First-principles data

| Compound | Space group | Case | Theory | Remark | Result |
|---|---|---|---|---|---|
| niobium diboride (NbB2) | P6/mmm | vacancy-mediated migration of Zn, on Nb's site, paired with a vacancy of Nb | optB86b-vdW on r2SCAN geometries | not checked against measurements | Eb(solute–vacancy), with Eb > 0 for attraction 0.05 eV |
| bare silicon (001) surface with a 2×1 reconstruction | - | band of the rock of GeH3 bonded to Si (mixed with the motion of the slab's own bonds; 2 modes per cell) at the reacting site after the step GeH4(g) → GeH3* + H* (at the two atoms of one dimer (bare Si and bare Si)), 2.4 nm² cell | r2SCAN+rVV10 | not checked against measurements; the product may have lower forms | integrated IR absorption intensity per cell, polarised along the surface normal 1.1 km/mol |
| HZO (HfZrO4) | Pc | (C_O + Mg_Hf) complex, polar orthorhombic phase, Hf and Zr in alternate (001) planes, charge +1, spin 1/2, on the O site with 2 Hf and 1 Zr at a mean 2.11 Å, about C1 symmetry, nucleus: Zr with 7 O at 2.10 to 2.30 Å, 2.98 Å from the atom with the most spin | r2SCAN on HSE06 geometries | this charge is never the stable one | CQ(⁹¹Zr) 24.8 MHz; spin density integrated over the atom's Voronoi cell 0.014 electrons |
| amorphous InGaZnO_x (In/Ga/Zn molar ratio 3/2/1) | - | O atom (bonded to 3 In and 1 Ga; 3.80 Å from the defect) at an O vacancy (charge 0; the missing O was bonded to 3 In; nearest metals In at 1.9 Å, In at 1.9 Å, In at 2.5 Å, In at 3.0 Å and Ga at 3.4 Å) | LAK on r2SCAN geometries | such values missed their lab check; a learned potential made the glass | oxygen-17 quadrupolar coupling C_Q -1.77 MHz |
| O vacancy with added N near the SiO2/GaN(1-100) interface | - | 0.7 Å into the amorphous SiO2 from interface 1 | TASK | one site in one model; shallow levels aren't counted; includes a wider rearrangement of the stack | energetically favoured charge state with EF at the top of the GaN valence band 0.00 e; stable charge state at the CBM of GaN -1 e |
| Ge(100)-p(2×2) (clean, buckled dimers) | - | band of the Ge-Cl stretch of Cl bonded to Ge (one mode per cell) at the reacting site after the step MoO2Cl2 → MoO2Cl* + Cl*, 1.3 nm² cell | DFT-PBEsol | not checked against measurements; the product may have lower forms; rough, from few k-points | integrated IR absorption intensity per cell, summed over both in-plane polarisations 16 km/mol |
| bare rutile SnO2(110) | - | ordered monolayer of the carboxylic acid C13H26O2 (R-COOH → RCOO* + H*, R = dodecyl, H* on a surface anion), 3.11 molecules per nm², 2 per cell | rev-vdW-DF2 | this kind of calculation missed its lab check; sensitive to the slab's thickness; such tilts were far too large | mean θ_tilt (tail axis to surface normal) 58 deg |
| hydroxyl-covered m-HfO2(-111) with terminal OH at 2.3/nm², bridging OH at 2.3/nm² and H2O at 2.3/nm² | - | surface Hf atom (bonded to 6 O, and to N of the adsorbate; 1.9 Å below the adsorbate-free surface's top heavy atom) beside the adsorbed product of the step O-H* + Sn(NMe2)4 → O-Sn(NMe2)3* + HNMe2, coverage 0.76 per nm² | r2SCAN ΔSCF on r2SCAN+rVV10 geometries | its lab check passed, but had no case like this; the product may have lower forms; less sure for a transition metal in a compound | Hf 4f7/2 CLS relative to the substrate component 0.10 eV; initial-state component of the Hf 4f7/2 binding energy shift with respect to the substrate line 0.09 eV; Hf 4f7/2 final-state shift vs. the substrate line 0.01 eV |
| monoclinic zirconia | - | (Cl_O + F_O) complex, charge -1, spin 1/2, on the O site with 3 Zr at a mean 2.09 Å and the O site with 3 Zr at a mean 2.09 Å, about C1 symmetry, nucleus: O with 4 Zr at 2.10 to 2.29 Å, 2.1 Å from the atom with the most spin | PBEsol on HSE06 geometries | this charge is never the stable one | ¹⁷O isotropic hyperfine coupling constant 1.39 MHz; anisotropic ¹⁷O hyperfine coupling constant b (A∥ = a + 2b) -5.35 MHz; CQ(¹⁷O) 0.39 MHz; spin density integrated over the atom's Voronoi cell 0.061 electrons |
| Ti–O bond cleavage in Ti(OH)F2-OTi(OH)3 (a cluster model of TiO2) by HF2⁻ in aqueous solution | - | 3 further explicit waters, etchant at 1 mol/L, a path on which the metal first binds the new group | PBE0-D3(BJ)/SMD//B3LYP-D4 | this method missed its lab check; the change with temperature is unreliable; the metal has fewer neighbors than in many solids, so may react far more easily than its film; the metal may hold too few waters; ωB97M-V's barriers on metals are below measured ones; forms with a further bridge, which can be much lower, were left out | per-bond log10 TST rate (rate in s⁻¹) for 1 M etchant at T = 80 °C 4.0 |
| α-cristobalite SiO2(101) with 4.9 NH2 per 100 Å² | - | etch step (*O)3Si(OH) + H2O(g) + H2O(g) → (*O)2Si(OH)2 + *OH + H2O(g) (H2O breaking the Si-O back bond, with a second H2O as the proton's relay), 1.63 nm² cell | r2SCAN+rVV10 | the surface is metastable, as it has a lower form | computed electronic gap of the starting thin slab model, counting surface states 5.52 eV; computed thin-slab band gap including surface states at the transition state 5.30 eV; computed HOMO–LUMO gap of the thin slab after the step (including surface states, any gaseous product removed) 5.38 eV |
| Ge-H cleavage, GeH(SiH3)2-H cluster for SiGe, OH⁻ with N(CH3)4⁺, aqueous | - | 3 further explicit waters, etchant at 1 mol/L, its parts already together, an alternative to the lowest path found, direct path with no adduct | r2SCAN-D4/SMD//B3LYP-D4 | this method missed its lab check; ωB97M-V's barriers for Ge and SiGe are far above those from measured etch rates | overall free-energy barrier ΔG‡ (25 °C, largest climb from the reactants or any earlier minimum) 115.1 kJ mol⁻¹ |